Simulation summary

Crystal	Space group	Functional	Result
KCoO3	P63/mmc	r2SCAN meta-GGA	total magnetic moment per atom 0.40 μB per atom
TlCu6S4	No. 139	r2SCAN meta-GGA	ρ_calc 6.46 g cm⁻³; energy relative to competing phases 19 meV atom⁻¹; atomisation energy per atom 3.65 eV atom⁻¹; density of states at the Fermi energy 0.40 per eV per atom